{"formula": "YKS2", "sg": "R-3m, no. 166", "case": "at p = 6 GPa", "xc": "DFT (PBEsol)", "K_0 [GPa]": 73}